Simulation summary

At the LDA level, PtIr₄Al₅ (space group P4/m) shows a density of states within about 0.2 eV of the Fermi level of 0.428 states/eV per atom.

According to r²SCAN, EuPtGe3 (space group I4mm) (+1.5% shear strain between [100] and [001]) has a density of states within about 0.2 eV of the Fermi level of 0.559 states/eV per atom, a spin polarisation near the Fermi level of 45.54 % and a largest spin moment on one atom of 6.470 μB.

At the PBEsol level, Hf₅Cd₄Al (space group P4/mmm) (+0.5% equibiaxial strain in (001)) shows a density of states within about 0.2 eV of the Fermi level of 0.882 states/eV per atom, an energy relative to the unstrained cell of 0.286 meV/atom and a mean in-plane stress, positive in tension of 0.506 GPa.

According to r²SCAN, Ta₃Nb₄ (space group R3m) (in the Ta₃Mo₄ lattice) has a density of states within about 0.2 eV of the Fermi level of 1.262 states/eV per atom.

According to r2SCAN-L, ZrHfGa₄ (space group P6/mmm) has a density of states within about 0.2 eV of the Fermi level of 0.181 states/eV per atom.

According to PBEsol, PdAuCu3In (space group P3m1) has a density of states within about 0.2 eV of the Fermi level of 0.335 states/eV per atom.

According to LDA, NiSbSn (space group R3̄m) has a density of states within about 0.2 eV of the Fermi level of 0.526 states/eV per atom.

According to mBEEF, Fe₄PdMn₄ (space group I4/mmm) has a density of states within about 0.2 eV of the Fermi level of 0.627 states/eV per atom, a spin polarisation near the Fermi level of -49.33 % and a largest spin moment on one atom of 3.790 μB.

According to mBEEF, NiAs-type aluminum arsenide (-2% equibiaxial strain in (0001)) has a density of states within about 0.2 eV of the Fermi level of 0.176 states/eV per atom, a mean Fermi velocity of 6.716 10⁵ m/s and a mean in-plane stress, positive in tension of -3.708 GPa.

At the r²SCAN level, La₂NiCuGe₂ (space group P6̄m2) (remark: doubtful: the average over energy may be far from the value at the Fermi level itself, and can even change the other way) shows a density of states within about 0.2 eV of the Fermi level of 0.555 states/eV per atom.

At the HSE06 level, WFe₂Pt (space group I4̄m2) shows a density of states within about 0.2 eV of the Fermi level of 0.367 states/eV per atom, a spin polarisation near the Fermi level of -38.50 % and a largest spin moment on one atom of 2.929 μB.

According to HSE06, CdAsP (space group C2) has a density of states within about 0.2 eV of the Fermi level of 0.234 states/eV per atom.

At the v2-sregTM level, Fe₇Ni₂ (space group P3̄1m) shows a density of states within about 0.2 eV of the Fermi level of 0.827 states/eV per atom, a spin polarisation near the Fermi level of -64.46 % and a largest spin moment on one atom of 2.699 μB.

According to r²SCAN, Hf4GaGeC2 (space group P-6m2) has a density of states within about 0.2 eV of the Fermi level of 0.321 states/eV per atom.

At the PBEsol+SOC level, Y₂TiCu₆ (space group P6/mmm) shows a density of states within about 0.2 eV of the Fermi level of 0.841 states/eV per atom.

According to HSE06, MgScAg2 (space group P4/mmm) has a density of states within about 0.2 eV of the Fermi level of 0.466 states/eV per atom and a mean Fermi velocity of 6.620 10⁵ m/s.